DFT results

HSE06 gives Cl on O's site next to Nb on Zr's site in monoclinic ZrO2 (space group P21/c) (charge +1, spin 1/2, on the O site with 3 Zr at a mean 2.09 Å, about C1 symmetry, nucleus: Zr with 7 O at 2.05 to 2.26 Å, 3.48 Å from the atom with the most spin) (remark: hardly checked against measurements for such a metal; the isotropic part lacks core polarization) an axial ⁹¹Zr hyperfine coupling b (A∥ = a + 2b) of -0.60 MHz.